Computed values

orthorhombic N3 Nb1 Ti1 Zr1 (Imm2, no. 44), under biaxial strain of +0.8% in the (001) plane by DFT (PBE) -> mean atomic volume 11.0 Å3/atom
tetragonal ordered CuIn0.5Ga0.5Se2 (I-4, no. 82), under biaxial strain of +2% in the (001) plane by DFT (PBE) -> total energy per atom referenced to zero strain 3.559 meV per atom, average in-plane stress (σ_xx + σ_yy)/2 (tensile > 0) 1.238 GPa